First-principles data

1. Rb2MnTe2 (Ibam): r2SCAN+rVV10 shear modulus of elasticity 7 GPa, elastic modulus 19 GPa
2. ScTaAl4 (F-43m): DFT (r2SCAN) formation enthalpy -0.40 eV atom⁻¹
3. Au3In5Sb (Imm2): DFT (r2SCAN) volume per atom 24.2 Å3/atom
4. UB2 (P6/mmm): DFT (r2SCAN) (remark: the magnetic order is undecided) magnetic moment per atom 0.40 Bohr magnetons per atom
5. Sr2LuNbO6 (I4/m): DFT (r2SCAN) theoretical energy gap 3.64 eV
6. MgBe2Al2C3 (P-3m1): DFT (r2SCAN) crystallographic density Dx 2.81 g/cm³, E_hull (compound itself excluded from the hull) 162 meV atom⁻¹, cohesive energy (E_coh) 4.98 eV atom⁻¹, density of states at the Fermi level 0.08 per eV per atom
7. Rb2Bi2ZrSe6 (P-31m): r2SCAN+rVV10 formation enthalpy -1.09 eV atom⁻¹
8. KLiMgTe2 (I-4m2): DFT (r2SCAN) crystallographic density Dx 3.47 g/cm³, E_hull (compound itself excluded from the hull) -17 meV atom⁻¹, cohesive energy (E_coh) 2.95 eV atom⁻¹
9. LiBa2IrO6 (Fm-3m): DFT (r2SCAN) volume per atom 13.3 Å3/atom
10. KAuSe2 (P4/mbm): optB86b-vdW formation enthalpy -0.60 eV atom⁻¹
11. Pb2HgCl6 (P-6): hybrid DFT (HSE06) theoretical smallest direct gap 3.10 eV
12. Os3Te8 (R-3): DFT (r2SCAN) crystallographic density Dx 9.60 g/cm³, E_hull (compound itself excluded from the hull) 89 meV atom⁻¹, cohesive energy (E_coh) 3.90 eV atom⁻¹, density of states at the Fermi level 0.53 per eV per atom
13. Cs2AgBSe4 (P-1): r2SCAN+rVV10 volume per atom 35.7 Å3/atom
14. SrYNI2 (C2/m): hybrid DFT (HSE06) theoretical smallest direct gap 3.37 eV
15. Sc5Hf5Ni9 (I-4): DFT (r2SCAN) magnetic moment per atom 0.00 Bohr magnetons per atom
16. Ba3La2Cu4O10 (I4mm): DFT-PBEsol (remark: the magnetic order is undecided) magnetic moment per atom 0.03 Bohr magnetons per atom